With r²SCAN+U+rVV10, we obtain for CuPuCl6 [C2/m, monoclinic] a net spin moment of 0.38 Bohr magnetons per atom. With DFT (r2SCAN), we obtain for Y2FeNi9 [Cmmm] an average atomic basin volume of yttrium from Bader analysis of 14.1 Å³, an average atomic basin volume of iron from Bader analysis of 12.9 Å³ and an average atomic basin volume of nickel from Bader analysis of 13.3 Å³. Calculations on Ba3VO5 [I4/mcm, tetragonal] with hybrid DFT (HSE06) yield a calculated minimum direct band gap of 2.54 eV. Calculations on PbPtPuO6 [P-31c, trigonal] with hybrid DFT (HSE06) yield a calculated minimum direct band gap of 2.92 eV, a calculated Eg^SOC of 2.52 eV and a calculated direct band gap with SOC of 2.54 eV. With DFT (r2SCAN), we obtain for Mg3Au12In [P4/mmm, tetragonal] a reflectance trough wavelength of 490 nm and a R at the reflectance dip of 55 %. Calculations on CaSeO3 (calcium selenite) [P21/m, monoclinic] with DFT (r2SCAN) yield an average atomic basin volume of calcium from Bader analysis of 12.4 Å³, an average atomic basin volume of selenium from Bader analysis of 12.7 Å³ and an average atomic basin volume of oxygen from Bader analysis of 14.6 Å³. Calculations on Pd6Cu5Ge [Cmmm, orthorhombic] with DFT (r2SCAN) yield a Ge-site Vzz of -1.19 ×10²¹ V/m², an EFG asymmetry parameter η at the Ge site of 0.31, a Ge quadrupolar coupling magnitude of 5.66 MHz and a position of the highest-frequency peak in the germanium NQR spectrum of 0.936 MHz. Calculations on CuAg4Au5 [P4/mmm, tetragonal] with DFT (r2SCAN) yield a density of states at the Fermi level with spin-orbit coupling of 0.26 per eV per atom. With DFT (r2SCAN), we obtain for ScPtSi [P-6m2, hexagonal] a CIE L* of 75, an a* coordinate in CIELAB color space of 1, a CIE 1976 b* coordinate of -1 and a C* (CIELAB color) of 1. With DFT (r2SCAN), we obtain for MgNi2Sn [P63/mmc, hexagonal] a reflectance trough wavelength of 440 nm and a R at the reflectance dip of 37 %. Calculations on NbCoPt2 [P4/mmm, tetragonal] with DFT (r2SCAN) yield a net spin moment of 0.00 Bohr magnetons per atom. With r²SCAN+rVV10 shifted to the HSE06 gap, we obtain for C12H19NNiSi [P-1, triclinic] a photon energy hν at the 1 per micron onset of direct absorption of 3.96 eV, a calculated onset–gap separation (E_onset − E_gap) of 0.19 eV, a photon energy hν at the 10 per micron onset of direct absorption of 4.39 eV, an optical absorption coefficient for vertical transitions at a wavelength of 589 nm of 0.00 per μm and an ideal PCE at 0.5 μm absorber thickness (direct transitions only) of 0.1 %.